Q: What does r2SCAN+U, with independent particles give for α-MoMnO4 (C2/m, No. 12) (gap: own, wavelength: 193, period: 100, width: 30, height: 150)?
A: The n (film, λ = 193 nm) is 1.79 and the film k at 193 nm is 1.03.

Q: What does strained cells' levels (r2SCAN, without spin-orbit coupling) give for triclinic ordered GeSe0.75S0.25 (P-1, No. 2)?
A: The electron deformation potential is 4.7 eV.

Task: estimate the r²SCAN result for the (105) tetragonal MgCu2SiSe4 surface (I-42m, No. 121).
Answer: surface energy 0.4 J m-2

Task: estimate the r²SCAN result for the (110) beta-Y2Si2O7 surface.
Answer: ionisation energy 6.5 eV

Task: estimate the r2SCAN+rVV10 result for the (111) half-Heusler BiNiSc surface (F-43m, No. 216) (NM calculation) (remark: may be polar).
Answer: surface energy 1.7 J m-2

Q: What does r²SCAN give for monoclinic TcCu2Br6 (P21/c, No. 14)?
A: The atomic volume is 26 Å³ per atom.

Task: estimate the r2SCAN+rVV10 result for perovskite RhTmO3.
Answer: ρ 9.72 g/cm^3 and decomposition energy ΔEd (compound minus competing phases) -58 meV per atom

Task: estimate the r²SCAN result for the (100) monoclinic Sn3Sr2O8 surface (C2/m, No. 12).
Answer: ionisation energy 3.6 eV

Q: What does linear response in r2SCAN give for tetragonal Sc4AsS3 (I4/mmm, No. 139)?
A: The λe-ph is 0.51.

Task: estimate the r²SCAN result for hexagonal Ga2Au2Mg (P63/mmc, No. 194).
Answer: total magnetic moment per atom 0.0 μB per atom

Task: estimate the a thermal average over PBEsol's bands (fitted to HSE06's, with spin-orbit coupling) result for orthorhombic CdSiAsP (I212121, No. 24).
Answer: conductivity effective mass of holes from the HSE06 band structure 0.410 m₀

Q: What does r2SCAN+U give for Mn2V3O8 (P4332)?
A: The atomic volume is 12 Å³ per atom.